{"formula": "La2Mg16Al", "sg": "R3m, #160", "xc": "r2SCAN", "elastic constant (C11) [GPa]": 87.2, "elastic constant (C12) [GPa]": 22.0, "elastic constant (C13) [GPa]": 14.3, "elastic constant (C33) [GPa]": 95.5, "elastic constant (C44) [GPa]": 34.0, "elastic constant (C14) [GPa]": -1.6}
{"formula": "CaY4S6", "sg": "Cmcm, #63", "xc": "r2SCAN", "elastic constant (C11) [GPa]": 148, "elastic constant (C12) [GPa]": 56.1, "elastic constant (C13) [GPa]": 37.4, "elastic constant (C22) [GPa]": 123, "elastic constant (C23) [GPa]": 49.2, "elastic constant (C33) [GPa]": 117}
{"formula": "C2H14F2Fe2N2O10S2", "sg": "P-1, #2", "xc": "r2SCAN+U+rVV10", "elastic constant (C44) [GPa]": 20.8, "elastic constant (C55) [GPa]": 15.4, "elastic constant (C66) [GPa]": 23.0, "elastic constant (C14) [GPa]": 1.0, "elastic constant (C15) [GPa]": 1.6, "elastic constant (C16) [GPa]": -1.9}
{"formula": "Y2Sc2CBi2", "sg": "I4/mmm", "xc": "r2SCAN", "elastic constant (C11) [GPa]": 154, "elastic constant (C12) [GPa]": 42.9, "elastic constant (C13) [GPa]": 31.7, "elastic constant (C33) [GPa]": 154, "elastic constant (C44) [GPa]": 23.1, "elastic constant (C66) [GPa]": 72.5}
{"formula": "BaAg2SnSe4", "sg": "Ama2, #40", "xc": "r2SCAN+rVV10", "elastic constant (C44) [GPa]": 12.8, "elastic constant (C55) [GPa]": 15.5, "elastic constant (C66) [GPa]": 16.1}
{"formula": "Ca3Au8Al3", "sg": "C2/m, #12", "xc": "r2SCAN", "elastic constant (C46) [GPa]": 2.8}
{"formula": "K3CaHP2O8", "sg": "C2/m, #12", "xc": "r2SCAN", "elastic constant (C44) [GPa]": 20.5, "elastic constant (C55) [GPa]": 46.9, "elastic constant (C66) [GPa]": 39.9, "elastic constant (C15) [GPa]": 21.9, "elastic constant (C25) [GPa]": -6.0, "elastic constant (C35) [GPa]": 8.9}
{"formula": "La4SbSeS2", "sg": "P2/m, #10", "xc": "r2SCAN+rVV10", "elastic constant (C44) [GPa]": 62.2, "elastic constant (C55) [GPa]": 61.6, "elastic constant (C66) [GPa]": 43.8, "elastic constant (C15) [GPa]": -26.9, "elastic constant (C25) [GPa]": 26.5, "elastic constant (C35) [GPa]": 0.2}
{"formula": "Nb3Au2", "sg": "I4/mmm, #139", "xc": "r2SCAN", "elastic constant (C11) [GPa]": 254, "elastic constant (C12) [GPa]": 165, "elastic constant (C13) [GPa]": 140, "elastic constant (C33) [GPa]": 286, "elastic constant (C44) [GPa]": 55.2, "elastic constant (C66) [GPa]": 86.3}
{"formula": "PrOs4B4", "sg": "P4_2/n, #86", "xc": "r2SCAN", "elastic constant (C11) [GPa]": 377, "elastic constant (C12) [GPa]": 216, "elastic constant (C13) [GPa]": 191, "elastic constant (C33) [GPa]": 491, "elastic constant (C44) [GPa]": 128, "elastic constant (C66) [GPa]": 133}
{"formula": "Ba2SiSe2S2", "sg": "P2_1/m, #11", "xc": "r2SCAN+rVV10", "elastic constant (C11) [GPa]": 60.3, "elastic constant (C12) [GPa]": 17.3, "elastic constant (C13) [GPa]": 26.1, "elastic constant (C22) [GPa]": 71.7, "elastic constant (C23) [GPa]": 19.9, "elastic constant (C33) [GPa]": 60.8}
{"formula": "BaInAl", "sg": "Pnma, #62", "xc": "r2SCAN", "elastic constant (C11) [GPa]": 78.7, "elastic constant (C12) [GPa]": 18.2, "elastic constant (C13) [GPa]": 28.5, "elastic constant (C22) [GPa]": 73.0, "elastic constant (C23) [GPa]": 19.0, "elastic constant (C33) [GPa]": 49.9}
{"formula": "CuScS2", "sg": "P2/m, #10", "xc": "r2SCAN", "elastic constant (C11) [GPa]": 150, "elastic constant (C12) [GPa]": 53.4, "elastic constant (C13) [GPa]": 41.4, "elastic constant (C22) [GPa]": 165, "elastic constant (C23) [GPa]": 44.5, "elastic constant (C33) [GPa]": 141}
{"formula": "monoclinic MnSb2S4", "xc": "r2SCAN+rVV10", "elastic constant (C11) [GPa]": 57.4, "elastic constant (C12) [GPa]": 29.0, "elastic constant (C13) [GPa]": 16.2, "elastic constant (C22) [GPa]": 96.3, "elastic constant (C23) [GPa]": 18.6, "elastic constant (C33) [GPa]": 26.7}
{"formula": "Zn2In2F7", "sg": "C2/m, #12", "xc": "r2SCAN", "elastic constant (C44) [GPa]": 11.2, "elastic constant (C55) [GPa]": 29.2, "elastic constant (C66) [GPa]": 28.9, "elastic constant (C15) [GPa]": -7.6, "elastic constant (C25) [GPa]": 0.5, "elastic constant (C35) [GPa]": -8.2}
{"formula": "CrF4", "sg": "P21/c", "xc": "r2SCAN+U+rVV10", "elastic constant (C44) [GPa]": 78.0, "elastic constant (C55) [GPa]": 28.3, "elastic constant (C66) [GPa]": 28.5, "elastic constant (C15) [GPa]": -6.3, "elastic constant (C25) [GPa]": -11.8, "elastic constant (C35) [GPa]": -24.4}
{"formula": "Cu2In3", "sg": "P-3m1, #164", "xc": "r2SCAN", "elastic constant (C11) [GPa]": 97.2, "elastic constant (C12) [GPa]": 72.3, "elastic constant (C13) [GPa]": 57.5, "elastic constant (C33) [GPa]": 112, "elastic constant (C44) [GPa]": 12.8, "elastic constant (C14) [GPa]": -13.1}
{"formula": "Mg2Sc3VS8", "sg": "R-3m, #166", "xc": "r2SCAN", "elastic constant (C11) [GPa]": 125, "elastic constant (C12) [GPa]": 60.2, "elastic constant (C13) [GPa]": 49.2, "elastic constant (C33) [GPa]": 128, "elastic constant (C44) [GPa]": 23.8, "elastic constant (C14) [GPa]": 10.0}
{"formula": "BaSrLaBiO6", "sg": "P-1, #2", "xc": "r2SCAN", "elastic constant (C11) [GPa]": 179, "elastic constant (C12) [GPa]": 99.0, "elastic constant (C13) [GPa]": 76.7, "elastic constant (C22) [GPa]": 180, "elastic constant (C23) [GPa]": 69.4, "elastic constant (C33) [GPa]": 196}
{"formula": "InGa2N3", "sg": "Cc, #9", "xc": "r2SCAN", "elastic constant (C46) [GPa]": -36.8}
{"formula": "Bi(SO3)F", "sg": "P2_1/m, #11", "xc": "r2SCAN", "remark": "elastically unstable", "elastic constant (C44) [GPa]": 14.7, "elastic constant (C55) [GPa]": 3.1, "elastic constant (C66) [GPa]": -2.7, "elastic constant (C15) [GPa]": 7.4, "elastic constant (C25) [GPa]": 3.5, "elastic constant (C35) [GPa]": 1.9}
{"formula": "Tl2Co(H2P2O7)2·2H2O", "sg": "P-1, #2", "xc": "r2SCAN+U", "elastic constant (C45) [GPa]": 0.3, "elastic constant (C46) [GPa]": 0.5, "elastic constant (C56) [GPa]": 0.6}
{"formula": "La2AgSn", "sg": "P2_1/m, #11", "xc": "r2SCAN", "elastic constant (C46) [GPa]": -4.1}
{"formula": "LaMg2Au2Ge2", "sg": "R-3m, #166", "xc": "r2SCAN", "elastic constant (C11) [GPa]": 183, "elastic constant (C12) [GPa]": 67.8, "elastic constant (C13) [GPa]": 38.4, "elastic constant (C33) [GPa]": 124, "elastic constant (C44) [GPa]": 37.9, "elastic constant (C14) [GPa]": 30.5}